Computed values

| crystal | symmetry | case | lab value | functional | remark | result |
|---|---|---|---|---|---|---|
| wurtzite indium nitride | - | (10-10) surface, film thickness 12.4 Å | InN (P63mc): electron affinity 5.8 eV | RPBE | - | electron affinity (EA) 4.7 eV |
| ordered Zn<sub>0.5</sub>Cd<sub>0.5</sub>GeAs<sub>2</sub> | I-4 | - | - | GGA-PBEsol | - | mass density 5.453 g/cm^3; mean NN distance 2.467 Å; lattice constant a 5.796 Å; lattice parameter c 11.29 Å; Cd–neighbour distance averaged over the 4 closest atoms 2.594 Å; Zn–neighbour distance averaged over the 4 closest atoms 2.460 Å |
| ordered W<sub>0.5</sub>Mo<sub>0.5</sub>STe | P-6m2 | neutral S vacancy, vs. pure elements, 24 atoms/cell | - | rev-vdW-DF2 | - | formation energy 3.6 eV |
| BaAl<sub>4</sub> | I4/mmm | neutral Ba vacancy, +1.5% biaxial (001) strain, 25-atom supercell, Al-rich conditions | - | revPBE+D3(BJ) | doubtful: it includes the strain energy of another functional's geometry | formation energy 3.0 eV |